DFT results

Q: What does hybrid DFT (HSE06) give for Ni2Al9 in P21/c?
A: The density of states within about 0.4 eV of the Fermi energy is 0.276 states/eV per atom.

Q: What does DFT (PBEsol) give for YCu4 in I4/mmm?
A: The density of states within about 0.4 eV of the Fermi energy is 0.447 states/eV per atom.

Task: estimate the DFT (LDA) result for Mg3AgIn in Pm-3m.
Answer: density of states within about 0.4 eV of the Fermi energy 0.320 states/eV per atom

Q: What does HISS give for P substituting for S (4-fold site) in TiVS3 in P21/m (1 in 18) (remark: doubtful: the cells may be in different spin or electronic states, so their differences needn't come from the stated change)?
A: The density of states within about 0.4 eV of the Fermi energy is 0.351 states/eV per atom.

Task: estimate the hybrid DFT (HSE06) result for YScB4 in P6/mmm.
Answer: density of states within about 0.4 eV of the Fermi energy 0.236 states/eV per atom

Q: What does SOGGA give for substitutional Ta on the Np site in NpAl2 in Fd-3m (1 in 8)?
A: The density of states within about 0.4 eV of the Fermi energy is 1.745 states/eV per atom, the spin polarisation in the vicinity of the Fermi level is 64.48 %, the net spin magnetic moment per cell is 28.69 Bohr magnetons and the largest local magnetic moment (spin contribution) is 3.751 Bohr magnetons.

Task: estimate the DFT (r2SCAN) result for substitutional Sn on the Ga site (site 2 of 3) in Y2RuNi3Ga4 in P-4m2 (1 in 16).
Answer: density of states within about 0.4 eV of the Fermi energy 0.542 states/eV per atom

Q: What does OFR2 give for Ni5SbGe2S8 in I-4m2 (far pair)?
A: The density of states within about 0.4 eV of the Fermi energy is 0.701 states/eV per atom.

Task: estimate the DFT (LDA) result for Bi substituting for As in Sc2AsSb in P4/mmm (1 in 8).
Answer: density of states within about 0.4 eV of the Fermi energy 0.192 states/eV per atom

Task: estimate the DFT (r2SCAN) result for substitutional In on the Au site in CrPd9Au2 in P4/mmm (1 in 4) (remark: not the ground state; doubtful).
Answer: density of states within about 0.4 eV of the Fermi energy 1.060 states/eV per atom and net spin magnetic moment per cell 6.869 Bohr magnetons

Task: estimate the HISS result for a neutral Cu-on-Si antisite in Ag2CuSiS4 in I-4 (32-atom cell) (remark: doubtful: the average over energy may be far from the value at the Fermi level itself, and can even change the other way).
Answer: density of states within about 0.4 eV of the Fermi energy 0.455 states/eV per atom

Q: What does HISS give for ZrVRh6 in P4/mmm?
A: The density of states within about 0.4 eV of the Fermi energy is 0.442 states/eV per atom.

Task: estimate the DFT (PBEsol) result for substitutional Sn on the Al site (site 1 of 3) in MgLa2Zn3Al4 in C222 (1 in 12).
Answer: density of states within about 0.4 eV of the Fermi energy 0.334 states/eV per atom

Q: What does BLYP give for TiRuSi in Pnma?
A: The density of states within about 0.4 eV of the Fermi energy is 0.580 states/eV per atom.

Task: estimate the DFT (PBEsol) result for a neutral Co vacancy in CoCN2 (cobalt cyanamide) in P63/mmc (32-atom cell).
Answer: density of states within about 0.4 eV of the Fermi energy 0.335 states/eV per atom

Task: estimate the AM05 result for HfZr4TiN6 in Pm.
Answer: density of states within about 0.4 eV of the Fermi energy 0.343 states/eV per atom

Task: estimate the v2-sregTM result for HfTi2NbN4 in P4mm.
Answer: density of states within about 0.4 eV of the Fermi energy 0.402 states/eV per atom

Q: What does r2SCAN+D3(BJ)-ATM give for substitutional Cl on the S site (4-fold site) in Sc3S4 in P-1 (1 in 16)?
A: The density of states within about 0.4 eV of the Fermi energy is 0.337 states/eV per atom.

Task: estimate the DFT (r2SCAN) result for MgIrCoAl in F-43m.
Answer: density of states within about 0.4 eV of the Fermi energy 0.485 states/eV per atom

Q: What does DFT (PBEsol) give for ZrTa2Nb3 in P4/mmm?
A: The density of states within about 0.4 eV of the Fermi energy is 1.429 states/eV per atom.

Task: estimate the DFT (LDA) result for Fe4RhPt in P2/m.
Answer: density of states within about 0.4 eV of the Fermi energy 1.023 states/eV per atom, spin polarisation in the vicinity of the Fermi level -43.45 % and largest local magnetic moment (spin contribution) 2.739 Bohr magnetons

Task: estimate the OFR2 result for Sr2Ag4SbAs3 in P-4m2.
Answer: density of states within about 0.4 eV of the Fermi energy 0.249 states/eV per atom

Q: What does DFT (r2SCAN) give for Ag substituting for Ir (site 2 of 4) in La3Ir8In in Cm (1 in 24)?
A: The density of states within about 0.4 eV of the Fermi energy is 0.812 states/eV per atom.

Q: What does r2SCAN+SOC give for Zr substituting for La in La3HfSb5 in P63/mcm (1 in 12) (remark: doubtful: the average over energy may be far from the value at the Fermi level itself, and can even change the other way)?
A: The density of states within about 0.4 eV of the Fermi energy is 0.282 states/eV per atom.